{"formula": "β-Si3N4 (10-10) surface without adsorbates", "case": "surface N atom (bonded to H and 2 Si; donating an H bond to N; level with the adsorbate-free surface's top heavy atom) beside reacted acetic acid (split into C2H3O2 (on Si) and H (on N)), at a coverage of 0.76/nm²", "xc": "r2SCAN on r2SCAN+rVV10 geometries", "remark": "other products may be lower", "Bader atomic charge q(N) in the electronic ground state [e]": -2.01, "q_Bader(N) with the core hole (hole charge included) [e]": -1.57}